Computed values

cubic gallium monoarsenide, (Si_As + Si_As) complex, defect charge of 0
functional: r²SCAN
remark: the ground state's spin is unsure
Bader charge of As (one atom 6.0 Å from the defect's centre): -0.64 e

CuAu-type GaInAs2, (S_As + Vac_Ga) complex, In and Ga in alternate (001) planes (the real alloy is mostly random), charge -2, atom: As with 1 Ga at 2.43 Å and 2 In at 2.59 Å, 2.2 Å from the defect
functional: r²SCAN
Bader charge of As (ground state): -0.53 e
change in the Bader charge of As (from the perfect crystal): 0.16 e